| Formula | Case | Functional | Remark | Mean ICOHP of the intact back bonds to Sr, Ti before the modification (surface O bonded to 1 H of the added atoms) [eV] | Mean ICOHP of the intact back bonds to Sr, Ti after the modification (surface O bonded to 1 H of the added atoms) [eV] |
|---|---|---|---|---|---|
| initially bare tetragonal SrTiO3(001), TiO2-ended, after adsorbing 7.4 HCl per nm² | 1.21 nm² cell | r2SCAN+rVV10 | a rebuilt layer, which a real surface needn't reach; from a provisional projection | -2.65 | -1.61 |